Within r2SCAN, ZrGeSb (space group P4/nmm) (+1% uniaxial strain along [001]) is found to have a lattice parameter a of 3.816 angstrom, a cell length c of 8.783 angstrom, a crystal density of 7.418 g cm⁻³, an average nearest-neighbor distance of 2.856 angstrom, a distance from germanium to the closest atom in its first coordination shell of 2.698 angstrom and a maximum first-shell Ge–neighbour separation r_max of 2.902 angstrom. Within r2SCAN, MgSnPAs (space group I2₁2₁2₁) is found to have a lattice parameter a of 5.955 angstrom, a cell length b of 6.027 angstrom, a cell length c of 11.72 angstrom, a crystal density of 3.932 g cm⁻³ and an average nearest-neighbor distance of 2.557 angstrom. RuTe₂ (ruthenium ditelluride) (space group Pa3̄) (at 3 GPa) was studied in r2SCAN, where its lattice parameter a equals 6.389 angstrom, its crystal density equals 9.072 g cm⁻³, its average nearest-neighbor distance equals 2.645 angstrom, its distance from tellurium to the closest atom in its first coordination shell equals 2.645 angstrom, its maximum first-shell Te–neighbour separation r_max equals 2.810 angstrom and its relative volume change equals -2.327 %. Experiment gives RuTe2 (pyrite type (C2), Pa-3) at ambient pressure a = 6.373 Å. Experiment gives RuTe2 (pyrite, Pa-3) at ambient pressure a density of 9.066 g/cm³. Pb3SnSeTe3 (space group P4/mmm) was studied in r2SCAN, where its lattice parameter a equals 4.536 angstrom, its cell length c equals 12.80 angstrom, its crystal density equals 7.577 g cm⁻³ and its average nearest-neighbor distance equals 3.154 angstrom. Within r2SCAN, pyrochlore lutetium dititanate (space group Fd3̄m) (at 1.5 GPa) is found to have a lattice parameter a of 9.976 angstrom, a crystal density of 7.462 g cm⁻³, an average nearest-neighbor distance of 2.004 angstrom, a distance from oxygen to the closest atom in its first coordination shell of 1.945 angstrom, a maximum first-shell O–neighbour separation r_max of 2.160 angstrom and a relative volume change of -0.699 %. When Lu2Ti2O7 (Fd-3m) at ambient pressure is measured, a = 10.011 Å and the density is 7290 kg/m³. Ta₂Pd₃ (space group Fmmm) was studied in r2SCAN, where its lattice parameter a equals 3.992 angstrom, its cell length b equals 4.000 angstrom, its cell length c equals 19.88 angstrom, its crystal density equals 14.26 g cm⁻³, its average nearest-neighbor distance equals 2.782 angstrom and its average distance from Pd to its 12 nearest neighbors equals 2.825 angstrom. CaZn₄Se₅ (space group I4̄m2) was studied in r2SCAN, where its lattice parameter a equals 4.090 angstrom, its cell length c equals 29.73 angstrom, its crystal density equals 4.652 g cm⁻³ and its average nearest-neighbor distance equals 2.501 angstrom. zinc-blende magnesium selenide (space group F4̄3m) was studied in r2SCAN, where its lattice parameter a equals 5.939 angstrom, its crystal density equals 3.275 g cm⁻³, its average nearest-neighbor distance equals 2.572 angstrom and its average distance from Se to its 4 nearest neighbors equals 2.572 angstrom. Experiment gives MgSe (rock salt, Fm-3m) a density of 4.21 g/cm³. Within r2SCAN, Mo₂Si₃C₅ (space group R3m) is found to have a lattice parameter a of 3.108 angstrom, a cell length c of 40.44 angstrom, a crystal density of 4.951 g cm⁻³, an average nearest-neighbor distance of 1.924 angstrom, a distance from carbon to the closest atom in its first coordination shell of 1.888 angstrom and a maximum first-shell C–neighbour separation r_max of 2.118 angstrom. Within r2SCAN, HfSiC₂ (space group P6₃mc) (at 10 GPa) is found to have a lattice parameter a of 3.302 angstrom, a cell length c of 10.55 angstrom, a crystal density of 7.690 g cm⁻³, an average nearest-neighbor distance of 1.916 angstrom, a distance from hafnium to the closest atom in its first coordination shell of 2.048 angstrom and a maximum first-shell Hf–neighbour separation r_max of 2.197 angstrom. MgCd₃SeTe₃ (space group Pmm2) was studied in r2SCAN, where its lattice parameter a equals 4.550 angstrom, its cell length b equals 4.558 angstrom, its cell length c equals 12.73 angstrom, its crystal density equals 5.179 g cm⁻³, its average nearest-neighbor distance equals 2.753 angstrom and its distance from cadmium to the closest atom in its first coordination shell equals 2.702 angstrom. WFe3Si2 (space group P4/mmm) was studied in r2SCAN, where its lattice parameter a equals 2.717 angstrom, its cell length c equals 8.976 angstrom, its crystal density equals 10.21 g cm⁻³, its average nearest-neighbor distance equals 2.382 angstrom and its average distance from W to its 12 nearest neighbors equals 2.656 angstrom.